{"formula": "monoclinic KAlTe2", "sg": "C2, No. 5", "xc": "DSH", "calculated band gap [eV]": 3.80}
{"formula": "tetragonal Al3P2N", "sg": "P-4m2, No. 115", "xc": "r2SCAN0", "calculated band gap [eV]": 3.07}